Compound; Case; Theory; Remark; Transition-state energy relative to the separated reactants [eV]
hydroxylated m-ZrO2(-111), bridging OH coverage 4.5 nm⁻²; "reaction [C4H8O]H* + Hf(NMe2)4 → [C4H8O]Hf(NMe2)3* + HNMe2 (Hf(NMe2)4 = tetrakis(dimethylamido)hafnium) at a full inhibitor layer of butanal (bound by butanal + H* → C4H9O*; 3.0 per nm²), 1.33 nm² supercell"; rev-vdW-DF2//r2SCAN+rVV10; "not checked against measurements; the top may be a constrained point on the way into the layer"; 0.26
bare (0001) face of ruthenium; reaction SiH3(NiPr2) → SiH3* + NiPr2* (SiH3(NiPr2) = (diisopropylamino)silane), 1.01 nm² supercell; optB88-vdW//r2SCAN+rVV10; r2SCAN+rVV10 missed its lab check on barriers; -2.18